First-principles data

Compound; Space group; System; Theory; Remark; Surface energy per unit area [J m⁻²]
orthorhombic Mg₂Y₂Cu; Ibam, orthorhombic; (100) face, d_slab = 9.5 Å; r2SCAN; -; 1.15
monoclinic Ga₄SiO₈; C2/m, monoclinic; (001) face, d_slab = 22.6 Å; BEEF-vdW; doubtful: it includes the strain energy of another functional's geometry; 1.33
trigonal Ir₂CoAl; P3m1, trigonal; (112̄0) face, d_slab = 8.1 Å; mBEEF; doubtful: it includes the strain energy of another functional's geometry; 2.41
cubic YRhPdZn; F4̄3m, cubic; (110) face, d_slab = 4.5 Å; LDA; doubtful: it includes the strain energy of another functional's geometry; 1.45
orthorhombic Ca₂AuGa; Amm2, orthorhombic; (010) face, d_slab = 6.1 Å; r2SCAN; -; 0.79
tetragonal Ca₂PtAu; P4/mmm, tetragonal; (110) face, d_slab = 7.4 Å; r2SCAN; -; 0.77
monoclinic Sc₂Cu₂Zn₃; C2/m, monoclinic; (100) face, d_slab = 4.2 Å; r2SCAN+D3(BJ); -; 1.71
TiMo3; Cmmm; (010) surface, 6.7 Å film; PET-OMAD-S (machine-learned potential); -; 2.71